DFT results

Y<sub>5</sub>Zn(110) (P4/mmm, tetragonal), film 10.0 angstroms in thickness by vdW-DF-C09 → workfunction 2.27 eV
V3Mo2Rh (P4/mmm), (110) surface, 8.6 Å film by SG4 → workfunction 4.62 eV
Co<sub>2</sub>Ni, slab model of the (001) surface, ~10 Å thick ({100} of the parent cubic lattice), outermost Co replaced by Rh by HSEsol → workfunction 4.85 eV
YbGa2Al2 (I4/mmm), (100) surface, 6.2 Å film by rVV10 → workfunction 4.37 eV
Au<sub>2</sub>Cu(001) (I4/mmm, tetragonal), film 22.9 angstroms in thickness by LDA → workfunction 5.38 eV
ZrAuAl2, (001) film, about 13 Å thick (on the ordered crystal's own axes), with Ga for the outermost Al by optB88-vdW → workfunction 4.38 eV
La<sub>3</sub>GeN, slab model of the (100) surface, ~10 Å thick, indexed on the ordered crystal's axes by HSE12s (remark: doubtful: this k-mesh is coarse for a metal) → workfunction 1.99 eV
Ca<sub>3</sub>Mg<sub>2</sub>In<sub>2</sub>(001) (Immm, orthorhombic), film 10.5 angstroms in thickness by HSE → workfunction 2.49 eV